Simulation summary

Na2GaBS4 [I-4] was studied in DFT-r2SCAN, where its electrons per atom (filled shells, Ga 4s) equals 1.0, its band centre from the valence band top (filled shells, Ga 4s) equals -7.42 eV, its electrons per atom (filled shells, Ga 4p) equals 1.8, its electrons per atom (filled shells, B 2p) equals 2.3, its electrons per atom (filled shells, S 3p) equals 4.7 and its band centre from the valence band top (filled shells, S 3p) equals -2.18 eV.
Within r²SCAN+U, Cr1 K1 O7 P2 [P2₁/c] is found to have an electrons per atom (filled shells, O 2p) of 5.0 and a band centre from the valence band top (filled shells, O 2p) of -3.53 eV.
C₁₄H₁₆MnN₂O₆ [P2₁/c] was studied in r²SCAN+rVV10, where its electrons per atom (filled shells, C 2p) equals 2.5, its band centre from the valence band top (filled shells, C 2p) equals -6.15 eV, its electrons per atom (filled shells, O 2p) equals 4.8 and its band centre from the valence band top (filled shells, O 2p) equals -4.99 eV.
Cs₂LiCmAt₆ [Fm-3m] was studied in r²SCAN+rVV10, where its electrons per atom (filled shells, Cs 5p) equals 6.0, its band centre from the valence band top (filled shells, Cs 5p) equals -7.98 eV, its electrons per atom (filled shells, Cm 6d) equals 1.9, its band centre from the valence band top (filled shells, Cm 6d) equals -2.66 eV, its electrons per atom (filled shells, Cm 5f) equals 7.2 and its band centre from the valence band top (filled shells, Cm 5f) equals -2.93 eV.
Within DFT-r2SCAN, Au14 Pd1 Sn1 [Amm2] is found to have an electrons per atom (filled shells, Pd 4d) of 9.5, a band centre from the Fermi level (filled shells, Pd 4d) of -2.56 eV, an electrons per atom (filled shells, Au 5d) of 9.8, a band centre from the Fermi level (filled shells, Au 5d) of -4.36 eV, an electrons per atom (filled shells, Sn 5s) of 1.6 and a band centre from the Fermi level (filled shells, Sn 5s) of -7.71 eV.
Cs2 F6 O2 [P1] was studied in DFT-r2SCAN, where its electrons per atom (filled shells, Cs 5p) equals 6.0, its band centre from the valence band top (filled shells, Cs 5p) equals -4.77 eV, its electrons per atom (filled shells, O 2p) equals 3.4, its band centre from the valence band top (filled shells, O 2p) equals -6.84 eV, its electrons per atom (filled shells, F 2p) equals 5.4 and its band centre from the valence band top (filled shells, F 2p) equals -1.65 eV.
molybdic oxide [Cmcm] was studied in r²SCAN+rVV10, where its electrons per atom (filled shells, Mo 4d) equals 3.3, its band centre from the valence band top (filled shells, Mo 4d) equals -4.65 eV, its electrons per atom (filled shells, O 2p) equals 4.7 and its band centre from the valence band top (filled shells, O 2p) equals -2.96 eV.
As4 Hf2 Ni1 Pd3 Zr1 [Pm] was studied in DFT-r2SCAN, where its electrons per atom (filled shells, Hf 5d) equals 3.0, its band centre from the Fermi level (filled shells, Hf 5d) equals -3.19 eV, its electrons per atom (filled shells, Zr 4d) equals 3.1, its band centre from the Fermi level (filled shells, Zr 4d) equals -3.01 eV, its electrons per atom (filled shells, Ni 3d) equals 8.9 and its band centre from the Fermi level (filled shells, Ni 3d) equals -2.02 eV.
Within r²SCAN+rVV10, Bi8Te9 [R-3m] is found to have an electrons per atom (filled shells, Bi 6s) of 1.9, a band centre from the Fermi level (filled shells, Bi 6s) of -11.28 eV, an electrons per atom (filled shells, Bi 6p) of 2.7, an electrons per atom (filled shells, Te 5s) of 1.9, a band centre from the Fermi level (filled shells, Te 5s) of -11.41 eV and an electrons per atom (filled shells, Te 5p) of 4.3.
Within DFT-r2SCAN, Ru1 V2 [I4/mmm] is found to have an electrons per atom (filled shells, V 3d) of 3.9, a band centre from the Fermi level (filled shells, V 3d) of -2.28 eV, an electrons per atom (filled shells, Ru 4d) of 7.3 and a band centre from the Fermi level (filled shells, Ru 4d) of -3.52 eV.
Within DFT-r2SCAN, K1 Lu1 O8 S2 [R-3] is found to have an electrons per atom (filled shells, S 3p) of 1.2, a band centre from the valence band top (filled shells, S 3p) of -6.00 eV, an electrons per atom (filled shells, O 2p) of 4.9 and a band centre from the valence band top (filled shells, O 2p) of -2.65 eV.
Ga3 La1 Mn1 [I-4m2] was studied in DFT-r2SCAN, where its electrons per atom (filled shells, Ga 4s) equals 1.0, its band centre from the Fermi level (filled shells, Ga 4s) equals -6.94 eV, its electrons per atom (filled shells, Ga 4p) equals 2.3 and its band centre from the Fermi level (filled shells, Ga 4p) equals -3.00 eV.
Ag2 Ga6 Zn1 [C2/m] was studied in DFT-r2SCAN, where its electrons per atom (filled shells, Ga 4p) equals 2.1 and its band centre from the Fermi level (filled shells, Ga 4p) equals -4.09 eV.
Ge3 In1 Pt4 Sr2 [P-4m2] was studied in DFT-r2SCAN, where its electrons per atom (filled shells, Ge 4s) equals 1.5, its band centre from the Fermi level (filled shells, Ge 4s) equals -8.99 eV, its electrons per atom (filled shells, Ge 4p) equals 3.0 and its band centre from the Fermi level (filled shells, Ge 4p) equals -3.67 eV.
Sr3Ir4Sn13 [Pm-3n] was studied in DFT-r2SCAN, where its electrons per atom (filled shells, Ir 5d) equals 8.2, its band centre from the Fermi level (filled shells, Ir 5d) equals -2.90 eV, its electrons per atom (filled shells, Sn 5s) equals 1.6, its band centre from the Fermi level (filled shells, Sn 5s) equals -7.30 eV, its electrons per atom (filled shells, Sn 5p) equals 2.6 and its band centre from the Fermi level (filled shells, Sn 5p) equals -3.15 eV.
Within r²SCAN+U, Al1 F6 Ni1 Pd1 [C2/c] is found to have an electrons per atom (filled shells, F 2p) of 5.7 and a band centre from the valence band top (filled shells, F 2p) of -6.36 eV.